First-principles data

CeSnOS2 (P4/nmm) | r²SCAN | interband imaginary permittivity ε″ at 3 eV 7.8 | interband imaginary permittivity ε″ at 5 eV 6.2
C15 YbIr2 | r²SCAN | interband imaginary permittivity ε″ at 0.5 eV 73 | interband imaginary permittivity ε″ at 0.75 eV 55 | interband imaginary permittivity ε″ at 1 eV 55 | interband imaginary permittivity ε″ at 1.25 eV 58 | interband imaginary permittivity ε″ at 1.5 eV 52 | interband imaginary permittivity ε″ at 2 eV 39
Ni3Pt2 (R-3m) | r²SCAN | interband imaginary permittivity ε″ at 3 eV 9.8 | interband imaginary permittivity ε″ at 5 eV 5.2